Simulation summary

[r2SCAN meta-GGA] Pt1 Rh3 (Pm-3m, cubic): states at Fermi level with spin-orbit coupling = 1.44 per eV per atom, cohesive energy with spin-orbit coupling = 5.25 eV/atom
[r2SCAN+rVV10] Mn1 Se3 Zr1 (P2_1/m, monoclinic): formation energy = -1.3 eV/atom
[r2SCAN with spin–orbit coupling] K2TcBr4Cl2 (C2/m): magnetic anisotropy constant = 0.59 MJ/m³, magnetic anisotropy energy = 0.95 meV per magnetic atom
[r2SCAN meta-GGA] Ir1 Mg3 Pt2 Y3 (P-62m, hexagonal): plasma frequency = 3.05 eV, rms Fermi velocity = 3.57 ×10⁵ m/s, resistivity times mean free path = 20.1 ×10⁻¹⁶ Ω m², lowest plasma frequency = 2.41 eV, highest plasma frequency = 4.04 eV, resistivity times mean free path along best axis = 10.6 ×10⁻¹⁶ Ω m²
[r2SCAN+rVV10 shifted to the HSE06 gap] monoclinic Bi5O7I: onset of direct absorption at 1 per μm = 3.91 eV, calculated onset above band gap = 0.12 eV, onset of direct absorption at 10 per μm = 4.03 eV, direct absorption at 589 nm = 0.00 per μm, efficiency of an ideal solar cell 0.5 μm thick by direct absorption = 0.1 %
[r2SCAN meta-GGA] O8 P2 Rb2 Zr1 (P-3, trigonal): r2SCAN gap without the coupling = 5.21 eV
[r2SCAN meta-GGA] BaSrRh4Sn2 (P-6m2): states at Fermi level with spin-orbit coupling = 0.62 per eV per atom
[r2SCAN meta-GGA] YAu3Zn2 (P63/mmc): mean Bader charge (Y) = 1.85 e, mean Bader charge (Au) = -0.90 e, mean Bader charge (Zn) = 0.42 e
[r2SCAN meta-GGA] Rh2 Sn7 Sr3 (Cmmm, orthorhombic): mean Bader basin volume (Sr) = 19.8 Å³, mean Bader basin volume (Rh) = 24.6 Å³, mean Bader basin volume (Sn) = 30.0 Å³
[r2SCAN meta-GGA] H1 Ho1 Se1 (P-6m2, hexagonal): formation energy = -1.7 eV/atom
[r2SCAN meta-GGA] O6 W1 Y2 (P2_12_12_1, orthorhombic): bulk over shear modulus = 2.22, longitudinal sound speed = 6.04 km/s, transverse sound speed = 3.20 km/s, mean sound speed = 3.58 km/s, Debye temperature = 453 K, minimum lattice thermal conductivity = 1.3 W/(m K)
[r2SCAN meta-GGA] LaAu8Bi3 (R3m): unscreened plasma energy of free electrons = 2.41 eV, lowest plasmon = 11.29 eV, plasmonic quality −ε1/ε2 at 633 nm = 0.04, sunlight absorbed by an opaque piece = 39 %, daylight through a 10 nm film = 16 %, width of hyperbolic range = 0.00 eV
[r2SCAN meta-GGA] As2 Li1 Na1 Si1 (C2/m, monoclinic): electron mass (along b) = 0.085 m_e, electron mass (at 10° from c) = 0.36 m_e, electron mass (at 10° from the normal to the bc plane) = 0.76 m_e
[r2SCAN meta-GGA] Cr1 Ga1 Mo2 (Ama2, orthorhombic): volume = 14 Å³/atom
[r2SCAN meta-GGA] Al2 Ge3 Sr3 (Cmcm, orthorhombic): absorption of a small sphere in water (400 to 700 nm) = 9.5 μm²/μm³, absorption of a small sphere in water (700 to 1350 nm) = 4.0 μm²/μm³
[r2SCAN meta-GGA] La2PdAu3 (Pmm2): wavelength (dip in reflectance) = 550 nm, reflectance (dip in reflectance) = 35 %
[r2SCAN meta-GGA] Ni1 Pt1 Rh1 (Cmcm, orthorhombic): electrons per atom (filled shells, Ni 3d) = 8.7, band centre from the Fermi level (filled shells, Ni 3d) = -2.19 eV, electrons per atom (filled shells, Rh 4d) = 8.3, band centre from the Fermi level (filled shells, Rh 4d) = -2.68 eV, electrons per atom (filled shells, Pt 5d) = 8.9, band centre from the Fermi level (filled shells, Pt 5d) = -3.63 eV
[r2SCAN meta-GGA] Ga1 La1 Rh1 (P4/nmm, tetragonal): electrons per atom (filled shells, Ga 4s) = 1.2, band centre from the Fermi level (filled shells, Ga 4s) = -6.56 eV, electrons per atom (filled shells, Ga 4p) = 2.1, band centre from the Fermi level (filled shells, Ga 4p) = -2.32 eV
[r2SCAN meta-GGA] LaYPd (P21/c): mean Bader charge (La) = 1.00 e, mean Bader charge (Y) = 0.95 e, mean Bader charge (Pd) = -1.95 e
[r2SCAN meta-GGA] Pt4Sn5 (P63/mmc): states at the Fermi level per eV per atom of its element (Pt 5d) = 0.20, states at the Fermi level per eV per atom of its element (Sn 5s) = 0.067, states at the Fermi level per eV per atom of its element (Sn 5p) = 0.28
[HSE06 hybrid DFT] Ba2 Bi2 O1 Zn2 (P6_3/mmc, hexagonal): calculated least direct gap = 0.36 eV, calculated band gap with spin-orbit coupling = 0.00 eV
[r2SCAN+rVV10] S3 Se1 U2 (R-3m, rhombohedral): energy above hull = 122 meV/atom, cohesive energy = 5.63 eV/atom, density = 6.54 g/cm³, formation energy with spin-orbit coupling = -1.641 eV/atom
[r2SCAN meta-GGA] Ti2 V2 W3 (R-3m, rhombohedral): interband ε2 (3 eV) = 19, interband ε2 (5 eV) = 17
[r2SCAN+U+rVV10] F1 Ti1 (P3m1, trigonal): interband ε2 (0.5 eV) = 9.3, interband ε2 (0.75 eV) = 6.5, interband ε2 (1 eV) = 5.4, interband ε2 (1.25 eV) = 5.6, interband ε2 (1.5 eV) = 17, interband ε2 (2 eV) = 10